AgCuS2SeSn (space group P21) was studied in revTPSS (remark: doubtful: it includes the strain energy of another functional's geometry), where its E_form equals -0.19 eV per atom.

AuCu5Sn6 (space group P-3m1) was studied in PBEsol+D3(BJ), where its E_form equals -0.13 eV per atom.